Ta2Se5 (Cmmm) / DFT (PBEsol) / ρ 6.524 g/cm^3 / average nearest-neighbor distance 2.488 Å / a 5.096 Å / unit cell dimension b 15.26 Å / lattice constant c 4.953 Å / mean first-shell distance at the Se site 2.523 Å